RhNi3Ca2 in #166 was studied in r2SCAN, where its shear modulus equals 50.1 GPa, its elastic modulus equals 131 GPa, its Poisson's ratio (μ) equals 0.30, its mass per unit volume equals 6.36 g cm⁻³, its bulk modulus equals 110 GPa and its universal anisotropic index equals 0.19.

Within r2SCAN, GaMg3Sr2 in #166 (remark: metallic, and in good metals electrons carry most of the heat) is found to have a ratio of bulk to shear moduli (K/G) of 1.49, a P-wave velocity VP of 4.35 km/s, a transverse speed of sound of 2.59 km/s, a vm of 2.87 km/s, a θ_Debye of 279 K and a κ_min of 0.57 W/(m K).